With r2SCAN meta-GGA, we obtain for the hafnium arsenide Hf5As4 (I4/m) (remark: the magnetic order is undecided) a largest atomic magnetic moment of 0.16 μ_B, a saturation magnetic polarisation Js of 0.04 T and a Fermi-level spin polarization magnitude of 9 %.
Calculations on Ag24BeSi7O32 (R3) with r2SCAN meta-GGA (remark: the magnetic order is undecided) yield a largest atomic magnetic moment of 0.39 μ_B, a saturation magnetic polarisation Js of 0.13 T, a Fermi-level spin polarization magnitude of 28 % and a magnetic energy difference ΔE = E_other − EFM (lowest-energy other order) of 3 meV per magnetic atom.
Calculations on the copper zirconium nitride Cu5Zr12N18 (P-62m) with r2SCAN meta-GGA (remark: the magnetic order is undecided) yield a largest atomic magnetic moment of 0.12 μ_B and a saturation magnetic polarisation Js of 0.02 T.
With r2SCAN+U, we obtain for Cs3VMo2(SO4)6 (P-1) (remark: the magnetic order is undecided) a largest atomic magnetic moment of 1.80 μ_B, a saturation magnetic polarisation Js of 0.17 T and a magnetic energy difference ΔE = E_other − EFM (lowest-energy other order) of 0.0 meV per magnetic atom.
Calculations on the strontium lead copper oxide Sr7PbCu16O24 (Pmmm) with r2SCAN+U yield a largest atomic magnetic moment of 0.59 μ_B, a saturation magnetic polarisation Js of 0.00 T and a magnetic energy difference ΔE = E_other − EFM (lowest-energy other order) of -167 meV per magnetic atom.
With r2SCAN meta-GGA, we obtain for intermetallic HoNi6Pt24Pb (P4/mmm) (remark: 4f moments left out; the magnetic order is undecided) a largest atomic magnetic moment of 1.23 μ_B, a saturation magnetic polarisation Js of 0.27 T and a Fermi-level spin polarization magnitude of 4 %.
Calculations on Sr5BiCuTi5O18 (P3) with r2SCAN meta-GGA (remark: the magnetic order is undecided) yield a largest atomic magnetic moment of 1.03 μ_B, a saturation magnetic polarisation Js of 0.06 T and a magnetic energy difference ΔE = E_other − EFM (lowest-energy other order) of 0.0 meV per magnetic atom.
With r2SCAN meta-GGA, we obtain for spinel trinickel tetrasulfide a largest atomic magnetic moment of 0.47 μ_B, a saturation magnetic polarisation Js of 0.03 T and a Fermi-level spin polarization magnitude of 60 %.